- O segregated at the Σ5 (210)[001] symmetric tilt grain boundary in bcc W, 0.90 nm² per solute atom: r²SCAN (remark: not checked against measurements) energy to move an interstitial solute from bulk W to the free surface, solute as found on cleavage (negative if bound) -5.46 eV